With HSE06@PBE, we obtain for wurtzite beryllium telluride a computed band gap of 2.89 eV. When BeTe (F-43m) is measured, the band gap is 2.8 eV (indirect).